When Ba2SrBN3 (P4/mmm) is calculated with HSE06 + SOC, the intrinsic a-axis thermopower at 900 K is -692 μV K⁻¹ and the intrinsic S_cc(900 K) is 566 μV K⁻¹.

When the Mössbauer hyperfine parameters of 193Ir in rhombohedral Ir₂PdSn₄ (R3̄m, #166) is calculated with r²SCAN, the iridium quadrupole splitting Δ is -2.73 mm/s, the EFG tensor eigenvalue V_zz for Ir is -17.7 ×10²¹ V/m² and the asymmetry parameter η of the Ir EFG tensor is 0.00.

We ran r²SCAN on tetragonal LaIrSn₅ (P4/mmm, #123) and found that its EFG tensor eigenvalue V_zz for Ir is 3.70 ×10²¹ V/m² and its asymmetry parameter η of the Ir EFG tensor is 0.00.

When a S-for-F substitution (S_F) in orthorhombic barium zinc fluoride (Cmc2₁, #36) (at (0, 0.08, 0.55) on Wyckoff site 4a, growth optimized to form this defect) is calculated with r2SCAN with HSE06 band edges (remark: further charges may be stable), the E_form at the VBM (q = +2) is -1.75 eV.

When ZrTaOs (Imma) is calculated with r²SCAN, the EFG tensor eigenvalue V_zz for Os is 21.8 ×10²¹ V/m², the asymmetry parameter η of the Os EFG tensor is 0.90, the size of the Os NMR quadrupolar coupling C_Q is 452 MHz and the highest zero-field quadrupole resonance frequency of the Os nuclei is 255 MHz.

When monoclinic NaAu(SO₄)₂ (P2₁/c, #14) is calculated with r²SCAN, the size of the Au NMR quadrupolar coupling C_Q is 115 MHz and the highest zero-field quadrupole resonance frequency of the Au nuclei is 61.2 MHz.

We ran r2SCAN + SOC on rhombohedral Bi₂TeSe₂ (R3m, #160) (remark: The undoped crystal's own electrons and holes change the coefficient by 10 μV/K or more up to 10¹⁸ per cm³ at 300 K, up to 10¹⁹ at 600 K and up to 10²⁰ at 900 K, and the second set's often at heavier doping and lower temperature too. Those values, of which some even have their sign reversed, hang on the gap, and on giving electrons and holes the same relaxation time. r2SCAN usually makes a gap too narrow. HSE06 gives these bands a gap of 0.05 eV) and found that its intrinsic a-axis thermopower at 600 K is -24 μV K⁻¹.

When tetragonal LaRuIrP₂ (P4/nmm, #129) is calculated with r²SCAN, the EFG tensor eigenvalue V_zz for Ru is 0.74 ×10²¹ V/m².

We ran r²SCAN on orthorhombic Ti₄IrN₂ (Cmcm, #63) and found that its EFG tensor eigenvalue V_zz for Ir is 21.1 ×10²¹ V/m², its asymmetry parameter η of the Ir EFG tensor is 0.96, its size of the Ir NMR quadrupolar coupling C_Q is 417 MHz and its highest zero-field quadrupole resonance frequency of the Ir nuclei is 238 MHz.

When electrons in Ba5Ta2O9(O2) (C2/c) is calculated with HSE06 + SOC, the S (600 K, doping 1e+18 cm⁻³) is -657 μV K⁻¹, the S (600 K, doping 1e+19 cm⁻³) is -458 μV K⁻¹, the S (600 K, doping 1e+20 cm⁻³) is -262 μV K⁻¹ and the S (600 K, doping 1e+21 cm⁻³) is -93 μV K⁻¹.

We ran r2SCAN + SOC on tetragonal Ni₂IrGa (P4/mmm, #123) and found that its magnetocrystalline anisotropy energy per unit volume is 2.07 MJ/m³, its MAE is 0.32 meV per magnetic atom, its μ₀H_a is 20 T, its magnetic hardness parameter is 6.32 and its theoretical maximum energy product is 13 kJ/m³.

When monoclinic Cu₂HgSiSe₃S (Cm, #8) is calculated with GW (G0W0 from r2SCAN), the calculated bandgap energy is 0.94 eV.

When monoclinic Ba₃Au₂Sn₂ (C2/m, #12) is calculated with r²SCAN, the EFG tensor eigenvalue V_zz for Au is 40.1 ×10²¹ V/m², the asymmetry parameter η of the Au EFG tensor is 0.45, the size of the Au NMR quadrupolar coupling C_Q is 531 MHz and the highest zero-field quadrupole resonance frequency of the Au nuclei is 274 MHz.

When orthorhombic CaMnO₂ (Pmmn, #59) is calculated with r2SCAN + SOC, the orbital moment of Mn with magnetisation in the [0.97 1 0] direction is 0.002 μB and the orbital moment μ_L of Mn for spins parallel to the c axis is 0.002 μB.

We ran r²SCAN on orthorhombic Cr₅Ga (Cmmm, #65) and found that its E_above_hull is 18 meV/atom.

We ran r²SCAN on the Mössbauer hyperfine parameters of 197Au in orthorhombic SrAu₂Al₅ (Immm, #71) and found that its gold quadrupole splitting Δ is -0.25 mm/s, its EFG tensor eigenvalue V_zz for Au is -2.03 ×10²¹ V/m² and its asymmetry parameter η of the Au EFG tensor is 0.95.

When the 197Au Mössbauer spectrum of Y2PtAu (Pmc21) is calculated with r²SCAN, the gold quadrupole splitting Δ is -2.24 mm/s, the EFG tensor eigenvalue V_zz for Au is -18.7 ×10²¹ V/m² and the asymmetry parameter η of the Au EFG tensor is 0.92.

When orthorhombic Y₂MgFe₂ (Cmmm, #65) is calculated with r2SCAN + SOC, the orbital moment μ_L of Y for spins parallel to the c axis is -0.005 μB, the orbital moment μ_L of Fe for spins parallel to the c axis is 0.051 μB, the m_L(Y) with spins along the a direction is -0.007 μB and the m_L(Fe) with spins along the a direction is 0.054 μB.

We ran r²SCAN on tetragonal La₂IrInC (P4/mmm, #123) and found that its EFG tensor eigenvalue V_zz for Ir is -69.1 ×10²¹ V/m² and its asymmetry parameter η of the Ir EFG tensor is 0.00.

When Pb on Li's site in Li8PbO6 (R-3) (site 6c at 0 0 0.35) is calculated with r2SCAN with HSE06 band edges (remark: further charges may be stable), the (+3/+1) CTL above the VBM is 2.05 eV and the (+3/+1) CTL below the CBM is 2.03 eV.

When TaFeCo2 (P4/mmm) is calculated with r2SCAN + SOC, the magnetocrystalline anisotropy energy per unit volume is -1.40 MJ/m³ and the MAE is -0.14 meV per magnetic atom.

When monoclinic Zr₃PtGa₃ (C2/m, #12) is calculated with r²SCAN, the EFG tensor eigenvalue V_zz for Pt is 20.0 ×10²¹ V/m² and the asymmetry parameter η of the Pt EFG tensor is 0.34.

When tetragonal YCoIrGe₂ (I4̄m2, #119) is calculated with r²SCAN, the EFG tensor eigenvalue V_zz for Ir is -3.48 ×10²¹ V/m², the asymmetry parameter η of the Ir EFG tensor is 0.02, the size of the Ir NMR quadrupolar coupling C_Q is 68.6 MHz and the highest zero-field quadrupole resonance frequency of the Ir nuclei is 34.3 MHz.

We ran r²SCAN on the Mössbauer hyperfine parameters of 193Ir in tetragonal Mg₂IrAg₂ (I4/mmm, #139) and found that its iridium quadrupole splitting Δ is 1.65 mm/s, its EFG tensor eigenvalue V_zz for Ir is 10.7 ×10²¹ V/m² and its asymmetry parameter η of the Ir EFG tensor is 0.00.

We ran r2SCAN + SOC on Zn2FeV3O8 (R-3m) and found that its orbital moment μ_L of Fe for spins parallel to the c axis is 0.027 μB and its m_L(Fe) with spins along the a direction is 0.018 μB.

When Ca5Si2Bi2 (Cmce) is calculated with r2SCAN+rVV10, the (ρλ)_max (worst transport axis) is 201 ×10⁻¹⁶ Ω m².

When rhombohedral CoPt₂Cu (R3̄m, #166) is calculated with r²SCAN, the EFG tensor eigenvalue V_zz for Pt is 7.44 ×10²¹ V/m² and the asymmetry parameter η of the Pt EFG tensor is 0.00.

We ran r2SCAN + SOC on tetragonal Mg₄TiIn₅ (P4/mmm, #123) and found that its magnetocrystalline anisotropy energy per unit volume is 0.056 MJ/m³ and its MAE is 0.076 meV per magnetic atom.

When monoclinic TaVS₄ (P2/m, #10) is calculated with r2SCAN + SOC, the orbital moment of V with magnetisation in the [1 0 0.54] direction is -0.018 μB and the orbital moment μ_L of V for b-axis magnetisation is -0.023 μB.

When Cd(0001) on Mo-ended Mo2B(001) (CuAl2 structure) is calculated with r2SCAN+rVV10, the work of adhesion (capped at twice the metal surface energy) is 1.01 J/m² and the contact angle is 0 °.

We ran r2SCAN + SOC on holes in Pb5I2F8 (R3m) and found that its maximum power factor divided by relaxation time at 300 K is 3.1 ×10¹⁰ W/(m K² s), its maximum power factor divided by relaxation time at 600 K is 8.5 ×10¹⁰ W/(m K² s) and its maximum power factor divided by relaxation time at 900 K is 15 ×10¹⁰ W/(m K² s).

We ran GW (G0W0 from r2SCAN) on orthorhombic KBi₂CuS₄ (Cmc2₁, #36) and found that its calculated smallest direct band-gap energy E_g,dir is 1.50 eV, its bandgap calculated with spin–orbit coupling (SOC) is 0.93 eV and its calculated E_g^dir (with SOC) is 0.93 eV.